DFT results

At the HISS level, C on Si's site near the interface of nitrided SiO2 on the polar faces of 4H-SiC (5.8 Å into the 4H-SiC from interface 1, the Si face, (0001), of 4H-SiC against nitrided SiO2) (remark: one site in one model; shallow levels aren't counted) shows a trap charge state in equilibrium with EF at Ev of 4H-SiC of 1 e and a q at EF = E_CBM (4H-SiC) of 0.00 e.